Computed values

monoclinic HfO2 [P21/c], Sc on Hf's site next to interstitial H, charge +1, spin 1/2, about C1 symmetry, nucleus: Hf with 7 O at 2.05 to 2.21 Å, 2.19 Å from the atom with the most spin; HSE06 hybrid DFT (remark: the isotropic part lacks core polarization); principal component of A(¹⁷⁷Hf) with the smallest absolute value: -15.1 MHz; intermediate-magnitude principal value of the ¹⁷⁷Hf hyperfine tensor: -15.5 MHz; ¹⁷⁷Hf principal hyperfine coupling constant (largest in magnitude): -17.7 MHz